HSE06 predicts that HgZn4Te5 [I-4m2] has a calculated maximum bandgap in the neighbourhood of the Fermi energy of 1.558 eV and a calculated E$_{gap}$ (HOMO-LUMO) of 1.558 eV.
r²SCAN gives S substituting for Br (1-fold site) in Rb2TeBr6 [I4/m] (1 in 24) a substitutional energy of 2.15 eV.
HSE12 predicts that SnBaO$_{3}$(11$\bar{2}$0) [R$\bar{3}$] (11.4 Å thick layer) has a conduction band minimum below the vacuum level of 2.23 eV. Measurements on SnBaO3 (Pm-3m) find an electron affinity of 3.91 eV.
MVS gives GaIn$_{2}$P$_{2}$As(100) [I$\bar{4}$m2] (6.1 Å thick layer) a calculated band-gap energy of 0.80 eV.
PBEsol predicts that Al$_{3}$Ga$_{3}$SbP$_{2}$As$_{3}$ [Cm] (remark: doubtful) has a static ε$_{r}$ of 13.4.
r²SCAN gives Pb$_{In}$ (12-fold site) in In$_{5}$AuLa [P4/mmm] (site fraction 1/20) a mean density of states in a window of roughly ±0.4 eV centred on E$_{F}$ of 0.431 states/eV per atom.
LDA predicts that Cr3AgO8 [P-1] has a largest single-site spin moment (m$_{max}$) of 2.730 Bohr magnetons.
mBEEF gives La3PSe2 [C2/m] (remark: doubtful: it includes the strain energy of another functional's geometry) a formation energy of -2.06 eV per atom.
PBEsol gives Te$_{As}$ (site 4 of 4) in Al$_{2}$Ga$_{5}$As$_{4}$Sb$_{3}$ [Cm] (site fraction 1/12) a calculated E$_{gap}$ (HOMO-LUMO) of 0.000 eV.
HSE06 predicts that Zn$_{2}$AgZr(110) [Fm$\bar{3}$m] (6.8 Å thick layer) has a mean density of states in a window of roughly ±0.2 eV centred on E$_{F}$ of 0.452 states/eV per atom.
r²SCAN+SOC gives AuNb$_{2}$Ta$_{3}$(101) [P4/mmm] (12.6 Å thick layer) a surface energy γ of 2.51 J/m2.
AM05 gives AlGa$_{2}$In$_{4}$As$_{7}$ [R3m] a calculated E$_{gap}$ (HOMO-LUMO) of 0.000 eV.
PET-MAD-S 1.6 (machine-learned potential) predicts that Sc$_{Hf}$ (site 1 of 2) in ordered Hf$_{0.75}$Zr$_{0.25}$C [P4/mmm] (site fraction 1/12) has a substitutional energy of 0.99 eV.
PBEsol predicts that Al$_{3}$ZnPt$_{4}$(100) [I4/mmm] (6.0 Å thick layer) has a vacuum work function of 4.85 eV.
WC predicts that body-centered cubic Na(111) (4.8 Å thick layer) has a vacuum work function of 2.69 eV. Experiment gives Na (bcc, Im-3m) a work function of 2.75 eV.
BEEF-vdW gives Cd substituting for Zn in Mn3ZnC [Pm-3m] (1 in 7) a mean density of states in a window of roughly ±0.4 eV centred on E$_{F}$ of 0.826 states/eV per atom, a spin polarization near E$_{F}$ of -27.02 %, a net spin magnetic moment per cell of 51.97 Bohr magnetons and a largest single-site spin moment (m$_{max}$) of 2.637 Bohr magnetons.